r2SCAN+SOC predicts that Nb_Mo in Mo-Ru compound MoRu₅ (space group Amm2, #38) (1/6 substitution) (remark: doubtful: it includes the strain energy of another functional's geometry) has a substitutional energy of -0.2 eV.

Stillinger-Weber (force field) predicts that ordered Zn₀.₁₂₅Cd₀.₁₂₅Hg₀.₇₅Te (space group Pm, #6) has a V/N of 33 A^3/atom.

vdW-DF-cx predicts that ScInW2O8 (space group P-3m1) (remark: doubtful) has an orientationally averaged effective hole mass (harmonic average) of 2.563 m_0.

r2SCAN+rVV10 predicts that A15 Nb₃Ir has a N(E) within ~0.4 eV of E_F of 0.668 states/eV per atom.

GW (G0W0 from HSE06) gives Ge substituting for Si in TaIrSi (space group F-43m) (1 in 16) a theoretical max. energy gap near E_F of 1.382 eV and a theoretical gap between the highest occupied and lowest unoccupied levels of 1.382 eV.

PBEsol gives a Ba₄GeBr₄(001) slab (space group C2/m, #12) (10.0 Å thick layer) a surface energy σ of 0.1 J m⁻².

HSE06 gives the cobalt aluminum silicide Co₄Al₃Si (space group R3, #146) a N(E) within ~0.4 eV of E_F of 0.407 states/eV per atom.

PBEsol predicts that Ag_Pd (site 2 of 2) in Ca-Pd compound Ca₂Pd (space group P31m, #157) (1/9 substitution) has a substitutional energy of 0.7 eV.

r2SCAN predicts that the (110) surface of CoV (space group Pm-3m) (8.1 Å film) (remark: doubtful) has a theoretical VBM–CBM gap of 0.0 eV.

HSE06 predicts that the Sc-Rh-Au compound Sc₅RhAu₄ (space group P4/mmm, #123) (remark: doubtful: it includes the strain energy of another functional's geometry) has a heat of formation of -0.9 eV atom⁻¹.

r2SCAN gives Sc_V in V (space group Im3̄m, #229) (1/32 substitution) a lattice constant a of 3.002 angstrom, a mean dopant–neighbour distance over the 8 closest atoms of 2.724 angstrom and a per-atom volume change ΔV/V_0 of 1.964 %.

PBEsol predicts that the Ir-Ni-Pt-Ag compound IrNi₅PtAg (space group I2₁2₁2₁, #24) has a N(E) within ~0.4 eV of E_F of 1.517 states/eV per atom, a degree of spin polarisation around E_F of -17.16 %, a highest spin moment of any atom of 0.409 Bohr magnetons and a ΔE_mix vs. P4/mmm IrNi₆Ag and P4/mmm IrPt₆Ag of -14.17 meV/atom.

r2SCAN predicts that the (0001) surface of VIr3 (space group P63/mmc) (6.5 Å film) has a ⟨d_NN⟩ of 2.587 angstrom, a slab thickness between the outermost nuclei of 4.226 angstrom and a minimum atomic pair distance r_min of 2.569 angstrom.

r2SCAN+SOC predicts that the (110) surface of Hf3MoRu2 (space group P4/mmm) (6.8 Å film) has a work function of 4.5 eV.

r2SCAN50 predicts that ordered W₀.₂₅Mo₀.₇₅SSe (space group Pmm2, #25) has a theoretical max. energy gap near E_F of 3.271 eV and a theoretical gap between the highest occupied and lowest unoccupied levels of 3.271 eV.

r2SCAN+D3(BJ) predicts that a neutral P vacancy (next to 4 In) in In4GaP2Sb3 (space group P1) (30-atom cell, from the pure elements) has a defect formation energy of 2.5 eV.